Calculations on a (11-20) slab of ScSbO$_3$ (space group R3m) with r2SCAN meta-GGA yield a surface formation energy of 1.1 J m⁻².

With DFT (PBEsol), we obtain for Zr$_6$FeGa$_2$ intermetallic (space group P-62m) a magnetic moment per atom of 0.0 μ_B/atom.

With r2SCAN, from the Fermi surface, we obtain for Zr$_2$NTe (space group R3m) an average plasma frequency of 4.43 eV.

Calculations on the zinc beryllium sulfide Zn$_3$BeS$_4$ (space group I-42m) (temperature: 300) with r2SCAN+rVV10 yield a κ$_L$ along c at 300 K (r2SCAN-BTE) of 19.74 W/(m K).

With Boltzmann equation in the hybrid HSE06, we obtain for chalcopyrite MgSnP$_2$ a relative coherence contribution to the lattice thermal conductivity at 300 K (BTE, HSE06) of 0.63 %, a HSE06 Boltzmann-transport lattice thermal conductivity anisotropy (highest/lowest direction) at 300 K of 1.17, a smallest eigenvalue of κ$_{lat}$ (HSE06, phonon BTE, T = 300 K) of 19.16 W/(m K), an average fractional linewidth Γ/ω at T = 300 K from the HSE06 phonon BTE of 0.72 %, an average lattice thermal conductivity at 300 K from the Boltzmann transport equation (HSE06) of 20.25 W/(m K) and an average lattice thermal conductivity at 300 K for a grain size of 20 nm (HSE06) of 3.16 W/(m K).

Calculations on CaHfS3 (space group Pnma) with Meep, on r2SCAN with the gap of HSE06 yield a metalens zone efficiency at 365 nm of 12.3 %.

Calculations on the barium tin oxide Ba$_2$Sn$_3$O$_8$ (space group C2/m) with r2SCAN0, of the electrons alone, at long wavelengths yield a birefringence Δn of 0.070 and a refractive index (RI) of 1.801.

With r2SCAN meta-GGA, we obtain for the lithium vanadium fluoride LiVF$_5$ (space group C2/c) (remark: the magnetic order is undecided) a magnetic moment per atom of 0.1 μ_B/atom.

With HSE06+D3, we obtain for CuPt-ordered Ga2AsP (space group R3m) a magnetic moment per atom of 0.0 μ_B/atom.

Calculations on a (011) slab of Na$_3$Cd$_{11}$ intermetallic (space group Immm) with r2SCAN+rVV10 yield a surface formation energy of 0.6 J m⁻².

With r2SCAN meta-GGA, we obtain for La3MgO (space group Pm-3m) a r2SCAN resistivity of a square wire of width 8 nm at 300 K, including any spin-orbit correction of 34.8 μΩ cm, a Drude momentum relaxation time of electrons at 300 K in r2SCAN, with any spin-orbit coupling correction included of 9.8 fs, a phonon-limited resistivity at 77 K from the Ziman formula (r2SCAN, including any spin-orbit correction) of 5.02 μΩ cm, a plasma frequency (r2SCAN, with any SOC correction) of 4.38 eV, a temperature coefficient of the phonon-limited resistivity at 300 K of 0.352 % per K and a resistivity anisotropy ρ$_{max}$/ρ$_{min}$ (r2SCAN, with any spin-orbit correction) of 1.00.

With r2SCAN meta-GGA, we obtain for the gadolinium mercury sulfide Gd$_2$HgS$_4$ (space group Fd-3m) (remark: the magnetic order is undecided) a max. atomic moment of 6.96 Bohr magnetons, a saturation magnetization of 0.00 T and a magnetic energy difference ΔE = E$_{other}$ − E$_{FM}$ (lowest-energy other order) of -3 meV per magnetic atom.